Calculated properties

orthorhombic In4Sb3Se (Cmmm); DFT (r2SCAN); calculated electronic band gap 0.0 eV
tetragonal Fe5ZrTa4 (P4/mmm), at p = 6 GPa; optB88-vdW; calculated electronic band gap 0.0 eV
trigonal WTiCdO6 (P-31c); OFR2; calculated electronic band gap 2.8 eV
tetragonal Mn8Ge (I4/mmm), (001) plane strained biaxially by +0.8%; HSEsol; calculated electronic band gap 0.0 eV